LDA gives bismuth incorporated on the cadmium sublattice (BiCd) (site 1 of 3) in ordered Cd0.5Zn0.5Te (#156) (1-in-9 replacement) (remark: doubtful) a total spin moment per cell of 0.328 Bohr magnetons and a largest atomic spin magnetic moment of 0.111 Bohr magnetons.
LDA gives manganese incorporated on the silver sublattice (MnAg) in Na4Ag4SeSTe2 (#107) (1-in-8 replacement) (remark: doubtful: the moment doesn't fit the electron count, so bands are partly filled on this k-mesh) a total spin moment per cell of 4.707 Bohr magnetons and a largest atomic spin magnetic moment of 3.950 Bohr magnetons.
r²SCAN+rVV10 gives P substituting for Se (site 2 of 2) in AlSe (P-6m2) (1 in 16) a total spin moment per cell of 1 Bohr magnetons and a largest atomic spin magnetic moment of 0.183 Bohr magnetons.
PBE predicts that lead incorporated on the bismuth sublattice (PbBi) (site 2 of 2) in NiBi2TiS6 (#146) (1-in-8 replacement) (remark: not the ground state) has a total spin moment per cell of 7 Bohr magnetons and a largest atomic spin magnetic moment of 1.053 Bohr magnetons.
PBEsol gives Si substituting for Al in calcite-type AlBO3 (R-3c) (1 in 8) a total spin moment per cell of 1 Bohr magnetons and a largest atomic spin magnetic moment of 0.257 Bohr magnetons.
rSCAN predicts that sulfur incorporated on the chlorine sublattice (SCl) in cesium hexachlororhenate (Cs2ReCl6) (#225) (1-in-24 replacement) has a total spin moment per cell of 11 Bohr magnetons and a largest atomic spin magnetic moment of 2.433 Bohr magnetons.
PBEsol predicts that the neutral aluminum vacancy (VAl) (site 1 of 3) in InGa2Al3N6 (#8) (36-atom simulation cell) has a total spin moment per cell of 3 Bohr magnetons and a largest atomic spin magnetic moment of 0.453 Bohr magnetons.
PBE+D3 gives a neutral Cd vacancy in wurtzite CdSe (P63mc) (36-atom cell) (remark: doubtful) a total spin moment per cell of 0.499 Bohr magnetons and a largest atomic spin magnetic moment of 0.099 Bohr magnetons.
r2SCAN predicts that a neutral Sn vacancy in Na4SnO4 (P-1) (36-atom cell) has a total spin moment per cell of 4 Bohr magnetons and a largest atomic spin magnetic moment of 0.907 Bohr magnetons.
PBE+D3(BJ) gives iodine incorporated on the sulfur sublattice (IS) (next to 3 Mo) in W3MoS2Se6 (#156) (1-in-6 replacement) (remark: doubtful) a total spin moment per cell of 0.254 Bohr magnetons and a largest atomic spin magnetic moment of 0.064 Bohr magnetons.
PBEsol predicts that a neutral Cl interstitial in La2NCl3 (Ibam) (24-atom cell) has a total spin moment per cell of 0.999 Bohr magnetons and a largest atomic spin magnetic moment of 0.153 Bohr magnetons.
PBE+D4 gives a neutral aluminum self-interstitial (Al_{i}) in aluminum selenide (Al2Se3) (#146) (40-atom simulation cell) (remark: doubtful) a total spin moment per cell of 0.500 Bohr magnetons and a largest atomic spin magnetic moment of 0.149 Bohr magnetons.
vdW-DF-C09 predicts that Pb substituting for Al in AlBN2 (P3m1) (1 in 9) has a total spin moment per cell of 1 Bohr magnetons and a largest atomic spin magnetic moment of 0.321 Bohr magnetons.
PBEsol predicts that Au substituting for Zn (site 2 of 2) in MgZnO2 (C2/m) (1 in 6) (remark: doubtful: the moment doesn't fit the electron count, so bands are partly filled on this k-mesh) has a total spin moment per cell of 0.525 Bohr magnetons and a largest atomic spin magnetic moment of 0.224 Bohr magnetons.
PBEsol predicts that cadmium incorporated on the indium sublattice (CdIn) in rh-indium(III) oxide (25% Cd substitution) has a total spin moment per cell of 1 Bohr magnetons and a largest atomic spin magnetic moment of 0.167 Bohr magnetons.
r2SCAN predicts that a neutral In vacancy (site 2 of 2) in Sc3In2AlN6 (P4mm) (48-atom cell) has a total spin moment per cell of 3 Bohr magnetons and a largest atomic spin magnetic moment of 0.284 Bohr magnetons.
HSE06 gives I substituting for S (site 1 of 2) in Zn5S4Te (I-4m2) (25% I) (remark: doubtful) a total spin moment per cell of 0.111 Bohr magnetons and a largest atomic spin magnetic moment of 0.028 Bohr magnetons.
PBEsol predicts that hydrogen incorporated on the oxygen sublattice (HO) (site 5 of 7) in Na2Mn3O7 (#2) (1-in-14 replacement) has a total spin moment per cell of 19 Bohr magnetons and a largest atomic spin magnetic moment of 2.768 Bohr magnetons.
PBE0 gives the neutral tungsten vacancy (VW) (next to 6 S) in WSSe (#187) (24-atom simulation cell) a total spin moment per cell of 0.000 Bohr magnetons and a largest atomic spin magnetic moment of 0.000 Bohr magnetons.
PBE+D3(BJ) gives vanadium incorporated on the niobium sublattice in NbWS4 (#187) (1-in-4 replacement) (remark: doubtful) a total spin moment per cell of 1.631 Bohr magnetons.
rSCAN predicts that B substituting for C in zinc-blende SnC (F-43m) (25% B) (remark: doubtful) has a total spin moment per cell of 0.312 Bohr magnetons and a largest atomic spin magnetic moment of 0.029 Bohr magnetons.
PBE+D3(BJ) gives the neutral aluminum vacancy (VAl) in ordered In0.5Al0.5O (#194) (32-atom simulation cell) (remark: doubtful: the moment doesn't fit the electron count, so bands are partly filled on this k-mesh) a total spin moment per cell of 1.5 Bohr magnetons and a largest atomic spin magnetic moment of 0.228 Bohr magnetons.
PBEsol gives Co substituting for Cu (site 1 of 2) in Cu2ZnGeTe4 (I-4) (under +0.8% of biaxial strain in the (001) plane, 25% Co) (remark: doubtful: the moment doesn't fit the electron count, so bands are partly filled on this k-mesh) a total spin moment per cell of 1.773 Bohr magnetons and a largest atomic spin magnetic moment of 1.404 Bohr magnetons.
revPBE gives Pb substituting for Ti in a sheet of TiBr3 (1 in 8) a total spin moment per cell of 6 Bohr magnetons and a largest atomic spin magnetic moment of 0.737 Bohr magnetons.